TiH (Fm-3m)
functional: r2SCAN
formation enthalpy: -0.36 eV atom⁻¹

ThCoC (P4_2/mmc, No. 131)
functional: r2SCAN
formation enthalpy: -0.31 eV atom⁻¹

SrMg2Al2 (I4/mmm, No. 139)
functional: PBEsol
formation enthalpy: -0.01 eV atom⁻¹

Ca8Pd7 (Pm-3m, No. 221)
functional: r2SCAN
formation enthalpy: -0.63 eV atom⁻¹